Computed values

Zn-Hf co-doped wurtzite AlN with 16.7% Zn and 16.7% Hf on the cation sites, (0001) epitaxial film, -3% biaxial strain, alloy modeled by one Al32Zn8Hf8N48 SQS; LDA (remark: the same calculation in r2SCAN+rVV10 missed its lab check); optical permittivity perpendicular to c 5.51; optical permittivity along c 5.77
wz-ZnO with In and compensating vacancies on 12.5% and 6.25% of the cation lattice sites, respectively, zero stress, one Zn39In6O48 special quasirandom structure (SQS); r²SCAN (remark: the same calculation in r2SCAN+rVV10 missed its lab check); optical permittivity perpendicular to c 4.40; optical permittivity along c 4.45
wurtzite GaN with Sr on 12.5% of the cation sites and Sn on 12.5% of the cation sites, stress-free, one quasi-random Ga36Sr6Sn6N48 cell; r²SCAN (remark: the same calculation in r2SCAN+rVV10 missed its lab check; the gap is narrow, which makes responses unsure); optical permittivity perpendicular to c 6.14; optical permittivity along c 6.28
Mg-Ge co-doped wurtzite AlN with 12.5% Mg and 12.5% Ge on the cation sites, zero stress, one Al36Mg6Ge6N48 special quasirandom structure (SQS); r²SCAN (remark: the same calculation in r2SCAN+rVV10 missed its lab check); optical permittivity perpendicular to c 4.37; optical permittivity along c 4.57
wz-GaN with Sc on 50% of all cation sites, added plane by plane to adjacent (0001) layers, Ga24Sc24N48 periodic cell, no epitaxial constraint, relaxed lattice; r²SCAN (remark: the same calculation in r2SCAN+rVV10 missed its lab check); optical permittivity perpendicular to c 5.99; optical permittivity along c 5.91
w-GaN:Y with Y at 8.33% of cation sites, (0001) epitaxial film, +1% biaxial strain, alloy modeled by one Ga44Y4N48 SQS; r²SCAN (remark: the same calculation in r2SCAN+rVV10 missed its lab check); optical permittivity perpendicular to c 5.65; optical permittivity along c 5.73
wurtzite Al0.67Sc0.33N with Zn on 2.08% of the cation sites and O on 2.08% of the anion sites, zero stress, one Al31Sc16ZnN47O special quasirandom structure (SQS); r²SCAN (remark: the same calculation in r2SCAN+rVV10 missed its lab check); optical permittivity perpendicular to c 4.95; optical permittivity along c 5.24
hexagonal wurtzite Zn0.67Mg0.33O having Li on 8.33% of its cation sites and compensating vacancies on 4.17% of its O sites, zero stress, one Zn28Mg16Li4O46 special quasirandom structure (SQS); PBEsol (remark: the same calculation in r2SCAN+rVV10 missed its lab check); optical permittivity perpendicular to c 3.90; optical permittivity along c 3.99